α-SnF2 (C2/c), interstitial H
functional: the study of a defect (r2SCAN+rVV10, against HSE06's band edges)
E_f(defect) at EF = (EV + EC)/2 for the most favorable chemical potentials: 1.52 eV

Fe1 Ga8 Sc2 (#123)
functional: r2SCAN meta-GGA
volume: 16.4 Å³ per atom